First-principles data

Q: What does LAK give for an Al-for-Ge substitution (next to 3 S and 3 Te) in SnGe2STe2 (space group P3m1) (site fraction 1/8)?
A: The calculated largest eigenvalue gap in the neighborhood of the Fermi level is 0.575 eV and the calculated electronic gap between occupied and empty levels is 0.000 eV.

Q: What does PBEsol give for a Ta-for-Zn substitution in wurtzite ZnSe (space group P63mc) (12.5% Ta substitution) (remark: doubtful: this method may have relaxed the cell to another structure than the given one)?
A: The calculated largest eigenvalue gap in the neighborhood of the Fermi level is 1.419 eV.
Experimentally, undoped ZnSe (wurtzite, P63mc) has a band gap of 2.8 eV.

Q: What does HSE06 give for a Se-for-Te substitution in Ag2ZnSnS3Te (space group P1) (site fraction 1/4)?
A: The calculated largest eigenvalue gap in the neighborhood of the Fermi level is 0.920 eV and the calculated electronic gap between occupied and empty levels is 0.920 eV.

Q: What does HSE06 give for a Mg-for-Ca substitution in triclinic CaGe2O5 (site fraction 1/4)?
A: The calculated largest eigenvalue gap in the neighborhood of the Fermi level is 4.578 eV and the calculated electronic gap between occupied and empty levels is 4.578 eV.